Relaxed structures from a DFT study of an O vacancy near the interface of monoclinic HfO2(001) on amorphous SiO2

They can include metastable forms and reference structures, such as a clean host or a free molecule. Learned potentials proposed many of the starting structures, and made any amorphous part.

A reaction's end (H3Hf50NO177Si39), relaxed in r2SCAN:
270
Lattice="11.4649 0 0 0.1224 11.5557 0 0 0 26.6217" pbc="T T T"
O 10.505 1.848 0.116
O 0.54 4.087 0.058
O 2.886 8.648 0.092
O 7.95 8.841 0.116
O 3.458 11.328 0.084
O 1.18 6.734 0.22
O 6.173 4.17 0.297
O 2.794 2.302 0.513
O 9.651 5.313 0.524
O 0.597 9.316 0.513
O 7.465 0.262 0.631
Hf 5.692 11.414 0.683
O 5.467 7.018 0.774
Hf 3.554 6.789 0.971
Hf 10.008 9.022 0.989
Hf 0.796 2.239 1.227
Hf 7.775 4.5 1.244
Hf 9.14 0.789 1.411
Hf 4.744 3.202 1.378
Hf 2.418 10.107 1.549
Hf 0.143 5.588 1.588
O 3.622 4.9 1.75
Hf 6.837 7.998 1.684
O 1.201 0.318 1.777
O 8.326 2.694 1.81
O 5.869 9.74 1.89
O 10.649 7.364 2.015
O 5.489 1.456 2.354
O 10.15 10.694 2.421
O 0.93 3.781 2.546
O 7.765 6.175 2.467
O 3.306 8.368 2.57
O 8.631 8.678 2.739
O 10.833 1.753 2.751
O 6.311 4.033 2.817
O 1.697 6.284 2.82
O 3.872 10.979 2.774
O 3.57 2.867 3.237
O 10.342 5.123 3.237
O 8.162 0.566 3.295
O 1.266 9.746 3.283
O 5.911 7.599 3.506
Hf 0.232 0.011 3.667
Hf 7.164 2.307 3.681
Hf 2.641 4.63 3.699
Hf 9.516 6.98 3.725
Hf 4.853 9.364 3.747
Hf 3.993 1.065 4.025
Hf 1.786 7.94 4.136
Hf 8.696 10.312 4.113
Hf 10.883 3.36 4.159
Hf 6.342 5.702 4.171
O 1.956 0.806 4.403
O 8.876 3.047 4.505
O 4.342 5.422 4.459
O 6.679 10.044 4.457
O 11.245 7.561 4.586
O 5.888 1.328 5.026
O 1.331 3.645 5.096
O 8.244 5.94 5.12
O 10.579 10.556 5.075
O 3.664 8.263 5.157
O 11.17 1.476 5.357
O 6.623 3.797 5.371
O 2.083 6.09 5.412
O 8.977 8.401 5.401
O 4.391 10.733 5.35
O 3.618 2.035 5.913
O 1.385 8.964 5.943
O 8.309 11.305 5.946
O 10.52 4.4 5.96
O 5.983 6.604 6.058
Hf 1.615 1.74 6.292
Hf 8.503 4.063 6.341
Hf 6.306 10.967 6.292
Hf 3.95 6.38 6.368
Hf 10.874 8.627 6.376
Hf 9.936 0.412 6.738
Hf 5.345 2.765 6.697
Hf 3.124 9.665 6.748
Hf 0.795 5.076 6.782
Hf 7.723 7.364 6.802
O 2.124 11.434 7.027
O 9.004 2.236 7.127
O 4.368 4.539 7.096
O 6.744 9.143 7.111
O 11.352 6.876 7.27
O 6.241 1.057 7.639
O 1.669 3.365 7.691
O 10.918 10.273 7.696
O 8.604 5.667 7.766
O 4.027 7.97 7.763
O 4.808 10.528 7.933
O 0.121 1.288 7.982
O 7.049 3.638 7.967
O 2.464 5.936 8.035
O 9.377 8.205 8.095
O 4.335 2.465 8.533
O 2.041 9.316 8.546
O 8.864 0.08 8.566
O 11.174 4.722 8.616
O 6.7 7.067 8.684
Hf 7.944 1.887 8.901
Hf 3.358 4.235 8.948
Hf 1.107 11.114 8.906
Hf 5.683 8.824 8.952
Hf 10.261 6.523 9.11
Hf 4.766 0.617 9.244
Hf 0.165 2.913 9.361
Hf 7.166 5.225 9.405
Hf 9.413 9.838 9.441
Hf 2.513 7.551 9.466
O 2.739 0.337 9.576
O 5.138 4.953 9.785
O 7.405 9.548 9.773
O 9.657 2.44 9.866
O 0.549 7.068 10.01
O 6.637 0.855 10.231
O 2.043 3.211 10.253
O 11.308 10.144 10.298
O 9.005 5.402 10.392
O 4.44 7.772 10.371
O 7.365 3.342 10.505
O 5.115 10.25 10.549
O 0.505 1.038 10.62
O 2.87 5.617 10.623
O 9.737 7.948 10.824
O 4.37 1.619 11.021
O 11.262 3.87 11.24
O 2.115 8.776 11.152
O 9.003 10.902 11.251
Hf 2.43 1.281 11.429
O 6.77 6.182 11.485
Hf 9.206 3.588 11.624
Hf 4.775 5.949 11.565
Hf 7.036 10.472 11.627
Hf 6.171 2.244 11.785
Hf 0.175 8.212 11.812
Hf 10.689 0.043 11.887
Hf 3.82 9.491 11.95
Hf 1.532 4.599 11.982
O 2.82 11.133 12.248
O 5.083 3.952 12.386
Hf 8.428 7.048 12.421
O 7.538 8.812 12.486
O 1.533 6.784 12.64
O 9.629 1.687 12.717
O 7.104 0.668 12.826
O 2.564 2.927 12.768
O 4.062 7.625 12.949
O 11.045 9.821 12.896
O 7.669 2.985 13.014
O 9.366 4.952 13.081
O 5.293 10.596 13.146
O 10.539 7.052 13.249
O 3.369 5.259 13.255
O 0.366 0.405 13.5
O 4.854 1.816 13.515
Si 3.985 3.354 13.481
O 0.488 4.707 13.646
Si 2.83 6.763 13.608
Si 8.264 1.542 13.688
H 9.277 10.563 13.895
Si 10.619 5.529 13.958
Si 4.92 0.281 14.184
O 1.714 9.366 14.152
O 8.024 6.85 14.373
Si 0.53 10.601 14.416
N 8.912 11.339 14.454
O 3.503 0.146 14.895
H 8.051 10.985 14.875
O 3.825 3.533 15.044
O 2.603 7.141 15.157
H 9.568 11.485 15.219
O 7.987 1.938 15.295
O 6.016 0.316 15.381
O 10.457 5.324 15.559
Si 2.036 8.605 15.586
O 9.464 8.537 15.738
Si 8.283 7.415 15.85
O 1.276 11.323 15.811
Si 10.783 9.43 16.074
Si 2.824 11.148 16.173
Si 6.75 1.485 16.255
O 6.904 8.011 16.424
O 0.647 8.492 16.399
O 3.107 9.543 16.353
Si 4.425 3.599 16.521
O 5.795 2.743 16.591
O 4.662 5.16 16.809
O 8.723 6.367 17.034
Si 10.131 5.582 17.127
O 10.367 10.281 17.401
O 3.213 0.353 17.494
O 3.29 3.019 17.503
O 4.58 7.693 17.552
O 7.165 0.787 17.655
O 11.322 6.485 17.747
Si 6.056 8.353 17.741
O 6.17 9.954 17.843
Si 4.092 6.191 17.916
O 2.49 6.087 18.035
O 10.034 4.336 18.196
Si 2.937 1.695 18.347
Si 6.995 11.083 18.656
O 1.385 1.721 18.757
Si 1.075 6.29 18.789
Si 10.067 10.511 18.969
O 6.585 7.738 19.162
O 8.454 10.594 19.187
O 4.822 5.76 19.294
O 10.679 0.309 19.439
O 3.934 1.685 19.605
Si 10.691 4.231 19.709
O 0.661 4.999 19.683
O 1.233 7.585 19.72
Si 0.309 1.386 19.917
O 10.706 9.312 19.861
O 5.999 11.419 19.88
Si 6.061 6.484 20.041
O 10.934 2.724 20.202
O 7.295 5.48 20.275
O 1.784 10.024 20.448
Si 0.655 8.846 20.509
Si 4.785 0.782 20.631
O 9.736 4.887 20.846
O 1.139 0.885 21.232
O 5.726 1.76 21.491
Si 8.271 5.03 21.485
O 5.45 6.88 21.501
O 3.786 11.492 21.482
Si 2.193 11.142 21.566
O 5.185 4.244 21.981
O 7.702 3.603 22.073
O 0.446 8.463 22.073
Si 6.198 3.03 22.338
Si 5.019 5.746 22.574
O 8.267 6.192 22.644
O 1.763 10.519 23.021
O 3.532 5.875 23.132
Si 0.74 9.295 23.426
O 6.057 2.498 23.874
O 5.997 5.851 23.861
Si 7.401 6.609 23.969
O 10.805 9.827 24.009
O 7.135 8.175 24.248
O 10.124 0.712 24.347
O 11.232 2.996 24.421
O 1.724 4.667 24.37
O 8.293 10.418 24.514
O 3.538 1.443 24.582
Si 3.225 5.188 24.576
O 1.332 8.352 24.597
O 10.736 5.521 24.759
Si 9.816 10.778 24.831
Si 4.819 2.442 24.891
O 4.155 3.904 24.942
Si 0.342 4.364 25.07
Si 11.096 1.623 25.213
O 8.168 6.027 25.278
Si 7.284 9.412 25.299
O 1.134 1.078 25.668
O 3.452 6.227 25.733
O 5.952 10.198 25.721
Si 9.699 6.226 25.772
Si 2.77 1.101 25.973
O 10.149 7.735 26.013
Si 1.387 8.211 26.2
O 5.234 1.837 26.359
O 9.978 10.783 26.451

A reaction's end (H3Hf50NO177Si39), relaxed in r2SCAN:
270
Lattice="11.4649 0 0 0.1224 11.5557 0 0 0 26.6217" pbc="T T T"
O 10.503 1.851 0.105
O 0.548 4.093 0.057
O 7.953 8.843 0.115
O 3.467 11.331 0.096
O 1.19 6.744 0.231
O 2.914 8.652 0.152
O 6.165 4.167 0.283
O 2.8 2.307 0.51
O 9.664 5.314 0.533
O 7.477 0.257 0.624
O 0.611 9.327 0.556
Hf 5.703 11.414 0.665
O 5.468 7.003 0.806
Hf 3.554 6.781 1.006
Hf 10.012 9.032 0.991
Hf 0.795 2.248 1.222
Hf 7.766 4.511 1.23
Hf 9.143 0.805 1.409
Hf 4.743 3.196 1.367
Hf 0.147 5.595 1.592
Hf 2.433 10.121 1.584
Hf 6.836 8.013 1.687
O 1.214 0.336 1.789
O 8.317 2.703 1.793
O 3.622 4.887 1.758
O 5.853 9.748 1.885
O 10.648 7.371 2.011
O 5.491 1.461 2.344
O 10.149 10.708 2.415
O 0.931 3.788 2.545
O 7.768 6.184 2.459
O 3.312 8.373 2.611
O 10.827 1.767 2.734
O 8.63 8.693 2.734
O 6.307 4.045 2.804
O 1.712 6.293 2.815
O 3.873 10.985 2.805
O 3.568 2.864 3.239
O 10.356 5.143 3.243
O 8.166 0.584 3.298
O 1.264 9.759 3.293
O 5.926 7.615 3.522
Hf 0.223 0.023 3.663
Hf 7.153 2.318 3.674
Hf 2.642 4.63 3.698
Hf 9.513 6.993 3.718
Hf 4.856 9.371 3.77
Hf 3.989 1.072 4.039
Hf 1.794 7.951 4.146
Hf 8.683 10.325 4.113
Hf 10.877 3.37 4.151
Hf 6.338 5.706 4.164
O 1.951 0.8 4.42
O 8.866 3.081 4.473
O 4.338 5.432 4.458
O 6.672 10.069 4.457
O 11.245 7.582 4.575
O 5.883 1.334 5.03
O 1.329 3.655 5.097
O 8.237 5.951 5.106
O 10.57 10.57 5.072
O 3.67 8.27 5.186
O 11.155 1.487 5.326
O 6.604 3.797 5.359
O 2.082 6.105 5.404
O 8.969 8.411 5.387
O 4.389 10.742 5.375
O 3.609 2.048 5.917
O 1.382 9.003 5.934
O 10.513 4.395 5.959
O 8.299 11.29 5.959
O 5.979 6.593 6.064
Hf 1.601 1.751 6.285
Hf 8.489 4.076 6.321
Hf 6.295 10.979 6.312
Hf 3.948 6.382 6.371
Hf 10.869 8.654 6.355
Hf 9.921 0.439 6.724
Hf 5.337 2.758 6.706
Hf 0.789 5.097 6.768
Hf 7.715 7.375 6.789
Hf 3.119 9.678 6.773
O 8.943 2.23 7.071
O 4.353 4.528 7.098
O 6.717 9.144 7.1
O 2.158 11.471 7.076
O 11.351 6.902 7.237
O 6.222 1.062 7.655
O 1.663 3.382 7.699
O 8.6 5.677 7.74
O 10.903 10.291 7.696
O 4.026 7.974 7.784
O 0.109 1.317 7.91
O 7.026 3.655 7.946
O 2.466 5.948 8.018
O 4.796 10.534 7.973
O 9.371 8.22 8.07
O 2.011 9.313 8.534
O 8.888 0.127 8.58
O 4.301 2.438 8.563
O 11.192 4.777 8.591
O 6.7 7.08 8.677
Hf 7.908 1.908 8.879
Hf 3.339 4.226 8.938
Hf 1.07 11.134 8.9
Hf 5.691 8.837 8.967
Hf 10.268 6.553 9.073
Hf 4.713 0.607 9.321
Hf 0.145 2.937 9.327
Hf 7.148 5.236 9.377
Hf 2.551 7.566 9.441
Hf 9.421 9.857 9.415
O 2.701 0.229 9.713
O 9.618 2.596 9.736
O 7.412 9.586 9.732
O 5.123 4.946 9.756
O 0.567 7.129 9.98
O 6.622 0.854 10.239
O 2.046 3.153 10.28
O 8.98 5.493 10.347
O 11.311 10.123 10.325
O 4.464 7.751 10.396
O 0.391 1.065 10.464
O 7.328 3.349 10.492
O 2.853 5.594 10.59
O 5.124 10.216 10.591
O 9.754 7.995 10.807
O 4.332 1.533 11.128
O 2.195 8.818 11.122
O 11.27 3.954 11.175
O 9.024 10.873 11.222
Hf 2.277 1.313 11.451
O 6.763 6.144 11.473
Hf 9.193 3.674 11.558
Hf 4.779 5.887 11.559
Hf 7.05 10.485 11.624
Hf 0.219 8.252 11.724
Hf 6.202 2.207 11.815
Hf 10.618 0.101 11.929
Hf 1.548 4.597 11.977
Hf 3.9 9.361 12.018
O 5.102 3.904 12.385
Hf 8.43 7.054 12.354
O 7.49 8.782 12.409
O 9.75 1.922 12.506
O 2.848 11.076 12.468
O 1.561 6.825 12.574
O 7.216 0.662 12.825
O 2.595 2.926 12.796
O 0.844 0.792 12.95
O 0.208 10.022 12.896
O 7.717 2.986 12.997
O 9.361 5.062 13.004
O 4.152 7.53 12.961
O 5.38 10.578 13.134
O 3.346 5.247 13.202
O 10.559 7.157 13.204
Si 4.036 3.28 13.484
Si 1.542 10.855 13.542
Si 8.447 1.552 13.621
O 4.887 1.754 13.592
O 0.472 4.782 13.611
Si 2.834 6.744 13.579
N 9.461 0.067 13.91
Si 10.608 5.621 13.902
O 2.301 9.28 13.927
Si 5.098 0.217 14.234
H 9.094 10.794 14.239
O 8.043 6.91 14.331
H 10.146 0.269 14.632
O 3.975 3.639 15.017
O 2.52 7.076 15.131
O 1.448 11.3 15.15
O 3.925 11.467 15.109
O 6.25 0.285 15.349
O 8.178 1.914 15.259
Si 1.945 8.58 15.386
O 10.39 5.355 15.486
O 0.369 8.562 15.711
O 9.193 8.816 15.707
Si 8.2 7.512 15.799
H 10.687 10.809 15.9
Si 2.751 11.053 16.098
Si 6.94 1.472 16.213
Si 10.571 9.422 16.287
O 6.761 7.914 16.39
O 5.936 2.728 16.523
Si 4.562 3.587 16.501
O 2.73 9.469 16.485
O 4.72 5.135 16.917
O 8.797 6.559 16.996
Si 10.137 5.664 17.052
O 3.381 2.923 17.37
O 2.761 0.311 17.453
O 11.423 6.497 17.587
O 4.532 7.719 17.609
O 7.265 0.794 17.66
Si 6.029 8.354 17.747
O 6.241 9.952 17.816
O 10.543 9.467 17.898
Si 4.097 6.194 17.974
O 9.97 4.441 18.14
O 2.501 6.08 18.117
Si 2.865 1.701 18.263
Si 7.06 11.085 18.642
O 1.365 1.974 18.76
Si 1.042 6.288 18.769
O 10.793 0.233 19.168
O 6.58 7.762 19.171
Si 10.118 10.371 19.169
O 8.508 10.586 19.209
O 3.935 1.55 19.441
O 4.809 5.803 19.371
Si 10.616 4.223 19.646
O 0.587 4.989 19.63
O 1.036 7.601 19.69
Si 0.268 1.395 19.799
O 6.047 11.405 19.867
O 10.781 2.671 20.071
Si 6.064 6.527 20.08
O 7.295 5.515 20.288
O 10.672 9.49 20.413
O 1.843 9.945 20.477
Si 4.783 0.763 20.557
Si 0.673 8.818 20.653
O 9.712 4.859 20.832
O 1.089 0.845 21.104
O 5.662 1.823 21.381
O 3.771 11.526 21.443
Si 8.259 5.022 21.49
Si 2.182 11.148 21.525
O 5.483 6.927 21.552
O 7.668 3.595 22.049
O 5.163 4.285 21.978
O 0.663 8.334 22.195
Si 6.154 3.041 22.293
Si 5.024 5.778 22.601
O 8.28 6.164 22.667
O 1.743 10.587 23.007
O 3.541 5.92 23.162
Si 0.807 9.31 23.469
O 6.011 2.459 23.81
O 6.008 5.839 23.886
Si 7.412 6.597 23.986
O 10.829 9.799 23.986
O 7.149 8.165 24.248
O 10.155 0.695 24.329
O 11.252 2.991 24.418
O 1.727 4.684 24.368
O 8.319 10.403 24.5
O 3.518 1.436 24.578
Si 3.229 5.198 24.589
O 1.415 8.431 24.667
O 10.735 5.517 24.762
Si 9.844 10.759 24.813
Si 4.804 2.432 24.866
O 4.155 3.9 24.917
Si 0.348 4.366 25.068
Si 11.105 1.617 25.208
O 8.173 6.024 25.303
Si 7.302 9.41 25.291
O 1.136 1.071 25.683
O 5.969 10.202 25.703
O 3.462 6.211 25.768
Si 9.71 6.229 25.783
Si 2.772 1.097 25.98
O 10.159 7.74 26.015
O 5.238 1.833 26.333
Si 1.415 8.233 26.253
O 10.001 10.774 26.433

A reaction's end (H3Hf50NO177Si39), relaxed in r2SCAN:
270
Lattice="11.4649 0 0 0.1224 11.5557 0 0 0 26.6217" pbc="T T T"
O 10.507 1.838 0.106
O 0.541 4.082 0.053
O 2.888 8.648 0.087
O 7.949 8.831 0.105
O 3.46 11.325 0.083
O 1.189 6.729 0.223
O 6.166 4.17 0.296
O 2.792 2.299 0.509
O 9.649 5.306 0.519
O 0.596 9.309 0.512
O 7.467 0.256 0.618
Hf 5.695 11.406 0.667
O 5.467 7.017 0.756
Hf 3.556 6.786 0.954
Hf 10.004 9.018 0.979
Hf 0.794 2.236 1.221
Hf 7.771 4.498 1.238
Hf 9.138 0.788 1.402
Hf 4.738 3.2 1.379
Hf 2.414 10.103 1.545
Hf 0.137 5.583 1.584
O 3.615 4.903 1.746
Hf 6.83 7.998 1.676
O 1.196 0.315 1.772
O 8.32 2.691 1.803
O 5.859 9.739 1.884
O 10.64 7.359 2.008
O 5.481 1.452 2.355
O 10.143 10.693 2.41
O 0.921 3.777 2.542
O 7.756 6.174 2.459
O 3.295 8.361 2.565
O 10.825 1.751 2.744
O 8.622 8.677 2.729
O 6.304 4.03 2.815
O 1.679 6.278 2.827
O 3.859 10.973 2.78
O 3.56 2.865 3.232
O 10.33 5.12 3.23
O 8.151 0.563 3.283
O 1.256 9.744 3.277
O 5.898 7.596 3.495
Hf 0.223 0.009 3.66
Hf 7.154 2.302 3.676
Hf 2.63 4.629 3.697
Hf 9.504 6.978 3.716
Hf 4.842 9.361 3.744
Hf 3.983 1.063 4.022
Hf 1.774 7.939 4.13
Hf 8.683 10.311 4.102
Hf 10.871 3.359 4.153
Hf 6.329 5.702 4.166
O 1.944 0.806 4.4
O 8.864 3.045 4.502
O 4.33 5.419 4.461
O 6.665 10.039 4.456
O 11.231 7.564 4.579
O 5.876 1.329 5.026
O 1.318 3.647 5.094
O 8.23 5.941 5.113
O 10.564 10.557 5.064
O 3.651 8.264 5.155
O 11.158 1.476 5.353
O 6.609 3.799 5.37
O 2.071 6.092 5.413
O 8.959 8.403 5.388
O 4.381 10.734 5.351
O 3.605 2.041 5.907
O 1.37 8.969 5.936
O 8.293 11.312 5.93
O 10.505 4.401 5.953
O 5.967 6.614 6.05
Hf 1.603 1.741 6.288
Hf 8.489 4.066 6.335
Hf 6.293 10.969 6.289
Hf 3.935 6.385 6.368
Hf 10.857 8.634 6.364
Hf 9.917 0.415 6.728
Hf 5.33 2.768 6.695
Hf 3.106 9.669 6.746
Hf 0.779 5.077 6.779
Hf 7.706 7.371 6.794
O 2.114 11.442 7.03
O 8.984 2.239 7.125
O 4.359 4.545 7.099
O 6.735 9.154 7.122
O 11.331 6.878 7.257
O 6.222 1.059 7.645
O 1.656 3.365 7.691
O 10.899 10.282 7.681
O 8.581 5.673 7.759
O 4.009 7.976 7.763
O 4.789 10.531 7.936
O 0.103 1.29 7.983
O 7.03 3.641 7.965
O 2.45 5.939 8.035
O 9.358 8.216 8.072
O 8.826 0.075 8.543
O 4.315 2.467 8.53
O 2.019 9.324 8.539
O 11.153 4.718 8.606
O 6.678 7.07 8.679
Hf 7.924 1.883 8.894
Hf 3.346 4.243 8.948
Hf 1.08 11.12 8.909
Hf 5.664 8.83 8.96
Hf 10.243 6.534 9.09
Hf 4.737 0.615 9.243
Hf 0.158 2.913 9.354
Hf 7.131 5.23 9.395
Hf 9.386 9.842 9.43
Hf 2.49 7.565 9.464
O 2.712 0.339 9.588
O 9.644 2.449 9.848
O 5.117 4.962 9.792
O 7.38 9.537 9.804
O 0.534 7.07 9.98
O 6.604 0.85 10.247
O 2.028 3.222 10.257
O 11.272 10.154 10.271
O 8.981 5.388 10.377
O 4.421 7.78 10.375
O 7.338 3.325 10.494
O 2.857 5.634 10.626
O 5.095 10.261 10.554
O 0.471 1.032 10.65
O 9.698 7.926 10.772
O 4.337 1.643 11.013
O 2.089 8.807 11.145
O 11.25 3.904 11.222
O 8.961 10.964 11.209
Hf 2.388 1.297 11.432
O 6.75 6.194 11.487
Hf 9.212 3.642 11.557
Hf 4.748 5.976 11.577
Hf 7.035 10.489 11.647
Hf 6.119 2.246 11.762
Hf 0.122 8.214 11.795
Hf 3.785 9.52 11.948
Hf 10.774 11.529 11.937
Hf 1.531 4.625 11.978
O 2.813 11.172 12.279
O 5.032 3.956 12.364
Hf 8.402 7.051 12.442
O 7.57 8.838 12.522
O 1.51 6.822 12.644
O 9.586 1.711 12.77
O 2.542 2.943 12.78
O 10.865 9.74 12.787
O 7.174 0.711 12.885
O 7.559 3.145 13.019
O 4.033 7.671 12.962
O 9.382 4.888 13.091
O 5.312 10.637 13.129
O 10.495 7.004 13.211
O 3.355 5.306 13.275
O 4.838 1.814 13.512
Si 3.968 3.355 13.485
O 0.307 0.394 13.557
Si 8.197 1.789 13.617
O 0.512 4.715 13.645
Si 2.795 6.812 13.628
Si 10.621 5.499 13.954
Si 4.911 0.284 14.197
O 1.666 9.54 14.25
H 8.833 10.097 14.234
O 7.97 6.768 14.371
Si 0.556 10.787 14.68
O 3.514 0.114 14.933
O 3.852 3.537 15.051
O 8.124 1.738 15.247
O 2.526 7.233 15.157
N 8.876 10.391 15.208
H 8.952 11.4 15.267
O 6.004 0.33 15.39
O 10.451 5.234 15.543
Si 1.943 8.685 15.64
H 7.993 10.121 15.639
O 9.667 8.127 15.794
Si 8.326 7.236 15.871
Si 10.56 9.493 16.012
O 1.335 11.52 15.978
Si 6.806 1.452 16.229
Si 2.88 11.179 16.27
O 0.56 8.645 16.429
O 3.056 9.567 16.443
O 5.954 2.809 16.461
Si 4.543 3.627 16.491
O 7.034 8.002 16.46
O 4.729 5.199 16.763
O 8.656 6.124 17.036
Si 10.147 5.489 17.116
O 10.201 10.195 17.449
O 3.482 3.027 17.537
O 4.668 7.713 17.536
O 3.364 0.379 17.557
O 7.199 0.805 17.652
O 11.345 6.424 17.683
Si 6.153 8.344 17.758
O 6.308 9.944 17.842
Si 4.142 6.215 17.883
O 2.537 6.122 18.01
O 10.108 4.256 18.203
Si 3.049 1.733 18.389
O 1.482 1.777 18.742
Si 1.095 6.293 18.74
Si 7.044 11.112 18.686
Si 10.078 10.537 19
O 6.646 7.722 19.186
O 10.783 0.326 19.341
O 4.868 5.753 19.255
O 8.483 10.714 19.32
O 3.968 1.74 19.703
Si 10.757 4.212 19.718
O 0.709 5.013 19.668
O 1.201 7.601 19.659
O 5.975 11.422 19.847
Si 0.395 1.389 19.881
O 10.718 9.373 19.937
Si 6.1 6.454 20.032
O 11.025 2.716 20.231
O 7.325 5.439 20.273
Si 0.675 8.845 20.505
O 1.842 9.989 20.452
Si 4.818 0.778 20.674
O 9.777 4.864 20.841
O 1.202 0.859 21.198
O 5.806 1.703 21.541
Si 8.312 5.008 21.483
O 5.47 6.838 21.486
O 3.829 11.466 21.511
Si 2.235 11.114 21.566
O 5.216 4.199 21.975
O 7.746 3.588 22.093
O 0.494 8.43 22.067
Si 6.246 3.006 22.36
Si 5.039 5.705 22.56
O 8.291 6.182 22.634
O 1.776 10.508 23.02
O 3.551 5.836 23.112
Si 0.755 9.279 23.416
O 6.017 5.823 23.846
O 6.087 2.504 23.904
Si 7.413 6.596 23.953
O 10.813 9.812 23.985
O 7.136 8.159 24.235
O 10.134 0.699 24.334
O 11.236 2.988 24.416
O 1.729 4.658 24.365
O 8.301 10.401 24.499
O 3.553 1.439 24.582
Si 3.232 5.177 24.566
O 1.335 8.341 24.597
O 10.743 5.514 24.755
Si 9.825 10.762 24.812
Si 4.831 2.44 24.899
O 4.16 3.898 24.95
Si 0.347 4.356 25.064
Si 11.101 1.613 25.203
O 8.174 6.018 25.268
Si 7.288 9.4 25.284
O 1.14 1.071 25.658
O 3.455 6.23 25.713
O 5.958 10.19 25.708
Si 9.703 6.218 25.765
Si 2.774 1.097 25.968
O 10.153 7.728 26.007
Si 1.388 8.206 26.198
O 5.237 1.832 26.368
O 9.982 10.77 26.434
